Crystal & Symmetry & Method & Remark & Mixing enthalpy with respect to P-43m Sn3C5 and P-43m Sn3Ge5 [meV atom⁻¹] \\
\hline
orthorhombic Sn3Ge2C3 & Cmm2 & PBEsol & doubtful: the cell and its end members may not have kept one structure & -23.89 \\